Computed values

[r2SCAN+rVV10] Hf₄CuSi₃ (Pmm2): density = 10.59 g/cm³, energy above competing phases = 47 meV/atom, cohesive energy = 6.41 eV/atom, states at Fermi level = 0.47 per eV per atom